r2SCAN+rVV10 run on CuGeSbTe [P3m1] finished: rigidity modulus = 22 GPa, Young's modulus (Y) = 59 GPa
r²SCAN run on HfNb4Si2Sb [C2/m] finished: rigidity modulus = 94 GPa, Young's modulus (Y) = 239 GPa
r²SCAN run on vanadium rhenium silicide (V5ReSi2) [P-4b2] finished: rigidity modulus = 110 GPa, Young's modulus (Y) = 283 GPa
r²SCAN run on lead thorium oxide (PbTh3O8) [I-43m] finished: rigidity modulus = 71 GPa, Young's modulus (Y) = 187 GPa
r2SCAN+rVV10 run on magnesium indium telluride (MgIn2Te4) [R-3m] finished: rigidity modulus = 14 GPa, Young's modulus (Y) = 36 GPa
r2SCAN+rVV10 run on indium chloride (InCl) [Pm-3m] finished: rigidity modulus = 9 GPa, Young's modulus (Y) = 24 GPa
r²SCAN run on MgHf2N3 [Immm] finished: rigidity modulus = 178 GPa, Young's modulus (Y) = 427 GPa
r²SCAN run on Li2In2W3TeO16 [P2] finished: rigidity modulus = 54 GPa, Young's modulus (Y) = 141 GPa
r²SCAN run on CsBaSrLaMg4Be4Al8N16 [I-4] finished: rigidity modulus = 92.1 GPa, Young's modulus (Y) = 228 GPa
r²SCAN run on tantalum tungsten arsenide (Ta2W2As) [I4/mmm] finished: rigidity modulus = 75 GPa, Young's modulus (Y) = 203 GPa
r²SCAN run on Ag4Hg4V3O12(PO4) [C2] finished: rigidity modulus = 12 GPa, Young's modulus (Y) = 35 GPa
r2SCAN+U run on Ni3GeV4O16 [P-1] finished: rigidity modulus = 60 GPa, Young's modulus (Y) = 150 GPa
r²SCAN run on Pt2AgAu3 intermetallic [Amm2] finished: rigidity modulus = 41 GPa, Young's modulus (Y) = 114 GPa
r²SCAN run on Sc5Ir4Ga [Pmma] finished: rigidity modulus = 61 GPa, Young's modulus (Y) = 161 GPa
r²SCAN run on thorium iron iodide (Th2Fe2I) [P63/mmc] finished: rigidity modulus = 25 GPa, Young's modulus (Y) = 66 GPa
r2SCAN+D4 run on Sc4Se3SCl4 [Cmm2] finished: rigidity modulus = 19 GPa, Young's modulus (Y) = 47 GPa
r2SCAN+rVV10 run on LiZnGaSi3S3 [Pmc21] finished: rigidity modulus = 34 GPa, Young's modulus (Y) = 88 GPa
r2SCAN+U run on barium iron tungsten oxide (Ba3FeW2O12) [C2/c] finished: rigidity modulus = 24 GPa, Young's modulus (Y) = 64 GPa
r²SCAN run on iron gallium aluminum selenide (FeGaAlSe4) [I-4] finished: rigidity modulus = 23 GPa, Young's modulus (Y) = 58 GPa
r2SCAN+U run on gallium iridium vanadium oxide (GaIrV2O8) [Pnnm] finished: rigidity modulus = 59 GPa, Young's modulus (Y) = 150 GPa
r2SCAN+rVV10 run on Mg3ZnO4 [R-3m] finished: rigidity modulus = 114 GPa, Young's modulus (Y) = 281 GPa
r2SCAN+U run on Ca3Ti5O12 [R-3c] finished: rigidity modulus = 60 GPa, Young's modulus (Y) = 154 GPa
r²SCAN run on Ca2Sn3GeP4 [R-3m] finished: rigidity modulus = 37 GPa, Young's modulus (Y) = 89 GPa
r²SCAN run on SrCa3Ni13 intermetallic [R3m] finished: rigidity modulus = 36 GPa, Young's modulus (Y) = 91 GPa
r²SCAN run on paratellurite (TeO2) finished: rigidity modulus = 20 GPa, Young's modulus (Y) = 52 GPa [lab value: shear modulus 19 GPa (paratellurite, 298 K, isotropic average), Young's modulus 45 GPa]
r²SCAN run on yttrium cobalt osmium silicide (Y2CoOs3Si4) [P42/mcm] finished: rigidity modulus = 95 GPa, Young's modulus (Y) = 241 GPa
r2SCAN+rVV10 run on scandium tantalum oxide (ScTaO4) [P21/c] finished: rigidity modulus = 106 GPa, Young's modulus (Y) = 275 GPa
r²SCAN run on ThCo intermetallic [Pm-3m] finished: rigidity modulus = 31 GPa, Young's modulus (Y) = 83 GPa
r²SCAN run on Zr3InC2 MAX phase finished: rigidity modulus = 104 GPa, Young's modulus (Y) = 253 GPa
r2SCAN+rVV10 run on calcium cadmium beryllium telluride (CaCd2BeTe4) [I-4] finished: rigidity modulus = 10 GPa, Young's modulus (Y) = 28 GPa
r²SCAN run on hafnium titanium mercury carbide (HfTi2Hg2C2) [R-3m] finished: rigidity modulus = 61 GPa, Young's modulus (Y) = 159 GPa
r²SCAN run on magnesium copper germanide (Mg2Cu3Ge) [P4132] finished: rigidity modulus = 60 GPa, Young's modulus (Y) = 150 GPa